DFT results

[r2SCAN] calcium zirconium oxide Ca₁₃Zr₆O₁₈ [R3̄]: net spin moment = 0.00 μB per atom
[r2SCAN+U] copper molybdenum fluoride CuMoF₅ [P1̄]: compression modulus = 44 GPa
[r2SCAN] lanthanum molybdenum nitride La₂MoN₃ [P2₁/m]: calculated density = 7.72 g/cm³, atomisation energy per atom = 5.87 eV atom⁻¹, D(EF) = 0.375 per eV per atom
[HSE06] Li₂GeIrO₆ [P2/c]: calculated band-gap energy = 1.63 eV
[r2SCAN] ZrMn₂Ir₃ intermetallic [P3̄m1], (0001) surface plane: WF = 4.02 eV
[r2SCAN+rVV10] bismuth (Bi) [I4/mcm]: calculated density = 10.85 g/cm³, energy above the convex hull of competing phases = 116 meV per atom, atomisation energy per atom = 2.41 eV atom⁻¹, D(EF) = 0.52 per eV per atom; vs expt.: Bi (R-3m): density 9.78 g/cm³, cohesive energy 47.8 kcal/mol (at 0 K)
[r2SCAN+U+rVV10] HgMn2UO6 [R3]: volume per atom = 13.2 Å³/atom
[r2SCAN] CaCdVO3Te [P21]: calculated density = 4.45 g/cm³, energy above the convex hull of competing phases = 173 meV per atom, atomisation energy per atom = 4.81 eV atom⁻¹, D(EF) = 0.27 per eV per atom
[r2SCAN] hafnium tungsten oxide HfW₂O₆ [P2₁/c]: volume per atom = 11.6 Å³/atom
[HSE06 fit to orders] Cu₅FeAl₂Cr₂O₁₀ [C2/m], transition: Curie: θCW (HSE06, fit to magnetic configurations) = -46 K
[r2SCAN] beryllium oxide (BeO) [P6₃/mmc]: formation energy per atom = -2.85 eV atom⁻¹; vs expt.: BeO (wurtzite, P63mc): formation enthalpy -609.6 kJ/mol (298 K)
[r2SCAN+U] vanadyl molybdate (VMoO₅) [Cc]: compression modulus = 38 GPa
[PET-MAD, harmonic, on a structure that the potential relaxed and DFT didn't] MgInN [Imma]: lowest zone-center optical phonon frequency (MLIP, imaginary shown as negative) = 30 cm⁻¹, highest Γ-point phonon frequency without LO-TO splitting (machine-learning potential) = 650 cm⁻¹, lowest phonon frequency at cell-doubling wavevectors from a machine-learning potential (negative if imaginary) = 19 cm⁻¹, largest imaginary phonon frequency from a machine-learning potential (given as negative, 0 if none) = 0 cm⁻¹, highest phonon wavenumber calculated with a machine-learning force field = 651 cm⁻¹, average vibrational frequency calculated with a machine-learned force field = 292 cm⁻¹
[r2SCAN+U] magnesium nickel cobalt oxide MgNiCoO₄ [Imma]: compression modulus = 149 GPa
[r2SCAN+DMFT at 600 K, paramagnetic] barium molybdenum oxide BaMoO₃ [R3̄m], double counting: following, bands: r2scan, kelvin: 600: calculated paramagnetic-phase band gap from dynamical mean-field theory = 0.0 eV, maximum persistent local magnetic moment along one axis in the paramagnetic state (DMFT) = 0.53 μ_B, largest DMFT instantaneous local moment m_inst along the spin quantisation axis = 1.74 μ_B
[r2SCAN+rVV10] Rb₇Li₅Cd₃Mn₂Fe₂Se₁₄ [Cm]: compression modulus = 28 GPa
[r2SCAN] Hf₂NbFe intermetallic [Amm2]: volume per atom = 18.5 Å³/atom
[r2SCAN+rVV10] Sc2InTe5 [C2/m], no spin: volume per atom = 30.6 Å³/atom
[r2SCAN] AuScO [Pbam]: formation energy per atom = -2.36 eV atom⁻¹
[r2SCAN+rVV10] Ag4P3 [C2/m]: net spin moment = 0.00 μB per atom
[G₀W₀@HSE06 with spin-orbit coupling] Li8Tl4Bi3Sb [P-3m1], start: HSE06: classification margin from one-shot GW = 0.42 eV, E_inv (G0W0, negative for inverted bands) = -0.42 eV, lasting inversion energy E_inv at the G_0W_0 level = -0.42 eV
[r2SCAN] silver tetraiodozincate (Ag₂ZnI₄) [I4̄]: elastic shear modulus = 7 GPa, Young's modulus = 18 GPa
[r2SCAN] cadmium beryllium oxide CdBeO₂ [Pna2₁]: formation energy per atom = -2.03 eV atom⁻¹
[r2SCAN] W3Be4B4 [Immm]: net spin moment = 0.00 μB per atom
[r2SCAN] scandium gallium oxide ScGaO₂ [P2₁/m]: formation energy per atom = -2.60 eV atom⁻¹
[r2SCAN] CaIr2O5 [P2/m] (remark: the magnetic order is undecided): net spin moment = 0.00 μB per atom
[spin-polarised G₀W₀@HSE06] rhombohedral LaCuO₃: onset of empty d states above EC in HSE06-based G0W0 = 0.00 eV
[r2SCAN+rVV10] nevskite (bismuth monoselenide) [P3̄m1]: compression modulus = 36 GPa
[r2SCAN+U] ScCr2W2O3F9 [R32]: compression modulus = 75 GPa
[r2SCAN] strontium tin oxide Sr₃SnO₄ [P2₁/m]: calculated density = 5.35 g/cm³, energy above the convex hull of competing phases = 66 meV per atom, atomisation energy per atom = 5.08 eV atom⁻¹
[r2SCAN] barium lanthanum niobium oxide BaLaNbO₅ [P3]: volume per atom = 14.6 Å³/atom
[r2SCAN] tungsten rhenium carbide WRe₂C₂ [P6₃/mmc], (101̄1) surface plane: surface energy per unit area = 3.74 J m-2